Simulation summary

## non-crystalline Y₂O₃, point defect Cuᵢ, mean over sites
HSE06 hybrid DFT results
remark: this method missed its lab check; a learned potential made the glass
vertical level above valence band (charge +3 to +2): 1.91 eV
vertical level below conduction band (charge +3 to +2): 3.25 eV
vertical level above valence band (charge +2 to +1): 3.33 eV
vertical level below conduction band (charge +2 to +1): 1.82 eV
vertical level above valence band (charge +1 to +2): 0.08 eV
vertical level below conduction band (charge +1 to +2): 5.07 eV

## non-crystalline Si₄N₂O₅, point defect Br_O, mean over sites
HSE06 hybrid DFT results
remark: this method missed its lab check in oxides; a learned potential made the glass; HSE06 spreads holes too much in silica; only 2 of 6 sites gave a value
vertical level above valence band (charge -1 to 0): 0.85 eV
vertical level below conduction band (charge -1 to 0): 4.53 eV

## non-crystalline InGaZnO₄, point defect Ir_In, mean over sites
HSE06 hybrid DFT results
remark: this method missed its lab check; a learned potential made the glass
vertical level above valence band (charge +2 to +1): 2.22 eV
vertical level below conduction band (charge +2 to +1): 0.47 eV
vertical level above valence band (charge +1 to +2): 0.38 eV
vertical level below conduction band (charge +1 to +2): 2.31 eV
vertical level above valence band (charge 0 to +1): 1.23 eV
vertical level below conduction band (charge 0 to +1): 1.46 eV

## non-crystalline La₂O₃, point defect Ca_La, mean over sites
HSE06 hybrid DFT results
remark: this method missed its lab check; a learned potential made the glass; only 1 of 6 sites gave a value
vertical level above valence band (charge -1 to 0): -0.06 eV
vertical level below conduction band (charge -1 to 0): 4.88 eV

## non-crystalline HfO₂, point defect Cr_Hf, mean over sites
HSE06 hybrid DFT results
remark: this method missed its lab check; a learned potential made the glass; only 1 of 6 sites gave a value
vertical level above valence band (charge +1 to +2): -0.25 eV
vertical level below conduction band (charge +1 to +2): 5.80 eV

## non-crystalline Zr₂Al₂O₇, point defect Nb_Al, mean over sites
HSE06 hybrid DFT results
remark: this method missed its lab check; a learned potential made the glass
vertical level above valence band (charge 0 to +1): 2.91 eV
vertical level below conduction band (charge 0 to +1): 2.33 eV
vertical level above valence band (charge -1 to 0): 3.39 eV
vertical level below conduction band (charge -1 to 0): 1.94 eV

## non-crystalline Al₂O₃, point defect Tl_Al, mean over sites
HSE06 hybrid DFT results
remark: this method missed its lab check; a learned potential made the glass; only 2 of 6 sites gave a value
vertical level above valence band (charge +1 to 0): 1.88 eV
vertical level below conduction band (charge +1 to 0): 3.67 eV

## non-crystalline Hf₂Si₂N₂O₅, holes trapped by the film itself, mean over sites
HSE06 hybrid DFT results
remark: this method missed its lab check in oxides; a learned potential made the glass; only 1 of 6 sites gave a value
vertical level above valence band (charge +1 to +2): -0.71 eV
vertical level below conduction band (charge +1 to +2): 5.01 eV

## non-crystalline LaAlO₃, point defect Vac_O, mean over sites
HSE06 hybrid DFT results
remark: this method missed its lab check; a learned potential made the glass; often inside a band
vertical level above valence band (charge -1 to -2): 5.84 eV
vertical level below conduction band (charge -1 to -2): -0.61 eV

## non-crystalline SiN₁.₃₃₃, point defect Agᵢ, mean over sites
HSE06 hybrid DFT results
remark: this method missed its lab check in oxides; a learned potential made the glass; only 1 of 6 sites gave a value
vertical level above valence band (charge +3 to +2): 0.01 eV
vertical level below conduction band (charge +3 to +2): 4.47 eV

## non-crystalline Si₂N₂O, point defect Cuᵢ, mean over sites
HSE06 hybrid DFT results
remark: this method missed its lab check in oxides; a learned potential made the glass
vertical level above valence band (charge +2 to +1): 1.47 eV
vertical level below conduction band (charge +2 to +1): 3.34 eV
vertical level above valence band (charge 0 to +1): 1.37 eV
vertical level below conduction band (charge 0 to +1): 3.31 eV
vertical level above valence band (charge 0 to -1): 4.30 eV
vertical level below conduction band (charge 0 to -1): 0.39 eV

## non-crystalline Nb₂O₅, point defect Ga_Nb, mean over sites
HSE06 hybrid DFT results
remark: this method missed its lab check; a learned potential made the glass; only 1 of 6 sites gave a value
vertical level above valence band (charge -4 to -3): 1.54 eV
vertical level below conduction band (charge -4 to -3): 2.70 eV